Calculated properties

| Compound | Symmetry | Functional | Remark | Highest Γ-point phonon frequency [1/cm] |
|---|---|---|---|---|
| Ag5Y | P4/mmm | DFT-HSE06 | without LO-TO splitting | 144 |
| hexagonal GaSc3O | #194 | DFT-PBEsol | without LO-TO splitting | 609 |